{"formula": "TiPt2Se5Te", "sg": "Cm", "xc": "r2SCAN+rVV10", "⟨dNN⟩ (Ti site, 8-fold coordination) [Å]": 2.783}
{"formula": "yttrium titanium tantalum oxide YTiTa2O8", "sg": "P2, #3", "xc": "DFT (r2SCAN)", "⟨dNN⟩ (Ti site, 8-fold coordination) [Å]": 2.383}